DFT results

tetragonal WCaO$_{4}$, Rh at the W position, 12.5% Rh substitution | PBEsol0 (remark: doubtful) | theoretical largest E$_{g}$ near the Fermi energy 2.498 eV